rhombohedral C1 Hf2 N3 Zr2 [R-3m] by PBEsol -> energy of formation -1.77 eV/atom
TlPbI3 [Pm-3m] by rVV10 (remark: without LO-TO splitting) -> top optical phonon 98 cm-1
Ca2MnGe2O8 [P4bm] by PBE+U -> net moment 0.00 μB/atom
triclinic As4 B1 In5 P2 [P1] by PET-OMAD-S+D3(BJ) (machine-learned potential) (remark: without LO-TO splitting) -> top optical phonon 729 cm-1
CuAu-type InGaP<sub>2</sub>, in the InAlP<sub>2</sub> lattice by PBE+D3 -> hole mass (harmonic mean over directions) 0.148 m_e
trigonal C1 Hf1 Mo1 N1 [P3m1] by PBE -> volume 11.2 Å³/atom
orthorhombic W1 Zr1 [Cmmm] by RPBE -> bulk modulus 169 GPa
orthorhombic Ga4 Hf1 V1 [Pmmm] by PET-OMat-S (machine-learned potential) -> volume 16.6 Å³/atom
orthorhombic Fe7 Mn1 [Cmmm] by PET-OMat-S (machine-learned potential) -> shear modulus (Hill average) 81.02 GPa, Young's modulus (Hill average) 203.9 GPa, Poisson's ratio (Hill average) 0.258, longitudinal speed of sound in a polycrystal 5.516 km/s, transverse speed of sound in a polycrystal 3.148 km/s, elastic Debye temperature 463.9 K
trigonal In2 O3 [P-3m1] by PBE -> calculated band gap 0.54 eV; vs observed: In2 O3 (cubic, Ia-3): band gap 2.8 eV
rhombohedral Mg3 O4 Zn1 [R-3m] by optB88-vdW -> shear modulus (Hill average) 103.1 GPa, Young's modulus (Hill average) 251.8 GPa, elastic constant C11 312.4 GPa, elastic constant C12 80.32 GPa, elastic constant C13 64.14 GPa
WMo2ReS8 [Pmm2], -1.2% uniaxial strain along [010] by GFN1-xTB (tight binding) (remark: doubtful: it relaxed to a cell whose proportions differ from the given one's by over 8%) -> volume 17.3 Å³/atom